When the nitrogen-on-oxygen substitutional defect in amorphous indium-gallium-zinc oxide (In:Ga:Zn molar ratio of 2:3:1) (O site, first coordination shell in the undefected structure: 2 Ga (1.81, 1.87 Å) + 1 In (2.25 Å)) is calculated with HSE06 (relaxed in HSE06) (remark: a learned potential made the glass; not checked against measurements, and a related check on crystals missed; one site in one model), the (0/+) defect level below the bottom of the conduction band is 0.65 eV, the (-/+) defect level above the top of the valence band is 1.60 eV and the (0/+) defect level above the top of the valence band is 1.99 eV.